Computed values

[MnCl(H2O)5]2+ in water (octahedral coordination, spin multiplicity 5) was studied in B3LYP-D4/C-PCM with no outer waters, where its highest vibrational wavenumber in the harmonic approximation equals 3817 cm-1.
[PtCl(OH)5]²⁻ in aqueous solution (singlet with an octahedral ligand arrangement) was studied in B3LYP-D4/C-PCM with no outer waters, where its highest vibrational wavenumber in the harmonic approximation equals 3774 cm-1.
[WCl6]⁻ in aqueous solution (octahedral structure, 2S + 1 = 2) was studied in B3LYP-D4/C-PCM with no outer waters (remark: a structure keeps a stray imaginary mode), where its highest vibrational wavenumber in the harmonic approximation equals 364 cm-1.
[As(HO2)3(OH)3]⁻ in aqueous solution (octahedral, singlet, ligand bound by 3 O, protonated at O ×3; ligand, in any protonation state: peroxide) was studied in B3LYP-D4/C-PCM with no outer waters, where its highest vibrational wavenumber in the harmonic approximation equals 3707 cm-1.